Calculated properties

tetragonal ordered Ti$_{0.5}$Hf$_{0.5}$C in P4/mmm
functional: PET-OMat-S (machine-learned potential)
heat of formation: -0.9 eV/atom

cubic ordered Cs$_{0.75}$Na$_{0.25}$F in Pm$\bar{3}$m
functional: PBEsol
B$_{0}$: 28 GPa

rock-salt TiC in Fm-3m
functional: LDA
remark: without LO-TO splitting
highest optical phonon frequency at Γ: 554 cm⁻¹

alpha-AlH$_{3}$
functional: LDA
remark: without LO-TO splitting
highest optical phonon frequency at Γ: 1945 cm⁻¹

trigonal ZnCdBeTe$_{3}$ in P3m1
functional: HSE06@PBE
calculated minimum direct energy gap: 2.066 eV

MgO in Fm-3m, -1.5% biaxial strain in the (001) plane, other dimensions held
functional: PBEsol
E(ε) − E(0): 5.355 meV/atom
average in-plane stress (σ$_{xx}$ + σ$_{yy}$)/2 (tensile > 0): -6.314 GPa

rhombohedral NaSbN$_{2}$ in R$\bar{3}$m
functional: SCAN
electron effective mass: 0.21 mₑ

rhombohedral Nb$_{2}$TiB$_{6}$ in R$\bar{3}$m
functional: PBEsol
mean atomic volume: 9 Å3/atom